single C_Si defect in the first atomic layer of TiSi(210) (Si/Ti termination), axes b < c < a
functional: BEEF-vdW on rescaled rev-vdW-DF2 geometries
remark: the same calculation in rev-vdW-DF2 missed its lab check on pure metals
formation energy of substitutional C at the Si site with respect to CH$_{4}$(g) − 2 H$_{2}$(g) and Si(s): 2.52 eV
ΔE$_{seg}$ (this site minus the equivalent site at 5.0 Å depth): -0.52 eV

clean GaAs (110), neutral Al atom on Ga's site, A = 1.35 nm² per surface cell
functional: r²SCAN+rVV10
average Al-host bond distance d$_{avg}$ (surface atomic layer): 2.42 Å
average Al–host bond length for Al in the second atomic layer: 2.46 Å
average aluminum–host bond length (aluminum in the third atomic layer): 2.45 Å
mean length of the Al atom's bonds to the host (in the fourth atomic layer): 2.45 Å
mean bond length ⟨d(Al–host)⟩ for Al at a site in the 6th atomic layer: 2.45 Å

Ru(0001), with a quarter layer of O in hcp hollows (2×2), surface Ru atom (bonded to H and 9 Ru, and to Si of the adsorbate; 1.2 Å below the adsorbate-free surface's top heavy atom) beside reacted SiH4 (split into SiH2 (on Ru) and 2 × H (on Ru)), coverage 0.99 per nm²
functional: r²SCAN on r²SCAN+rVV10 geometries
remark: other products may be lower
Bader effective charge of ruthenium in the ground state: -0.10 e
Bader charge on core-ionised Ru, counting the hole's positive charge: -0.39 e

4H-SiC [P63mc], interstitial Si, net spin 0 μB at charge +4 and 1 μB at charge +3, in a metastable form at charge +4
functional: HISS
remark: one charge is never the lowest (negative U); an unsure charge correction
ΔQ (+4/+3): 1.03 amu^½ Å
largest shift in atomic position between the relaxed +4 and +3 charge states: 0.11 Å